{"compound": "YTeBr", "space_group": "No. 59", "system": "biaxial ε∥ = +2%, (001) plane", "method": "HSE06+D3", "calculated Eg (direct) [eV]": 2.410, "energy difference ΔE with respect to the unstrained lattice [meV/atom]": 7.048, "average of the two in-plane principal stresses (tension taken as positive) [GPa]": 1.568}
{"compound": "Hf2Ti3MoN6", "space_group": "No. 164", "method": "r²SCAN+rVV10", "cell volume per atom [Å³/atom]": 10}
{"compound": "In5GaP4As2", "space_group": "No. 1", "method": "HSE", "formation energy per atom [eV per atom]": -0.4}
{"compound": "RhPtAl2", "space_group": "No. 225", "method": "SevenNet-0 (machine-learned potential)", "cell volume per atom [Å³/atom]": 14}